First-principles data

According to RPBE, interstitial Cu at the Σ13 (510)[001] symmetric tilt grain boundary in rock-salt TiN (areal solute density 1/0.91 nm⁻²) (remark: not checked against measurements) has a segregation energy at the most stable site, relative to an interstitial site in bulk TiN (negative = favourable) of -6.74 eV.